Within r2SCAN, without spin-orbit coupling, over all directions, MgHfN2 (I41/amd) is found to have a conduction-band effective mass of 0.28 mₑ.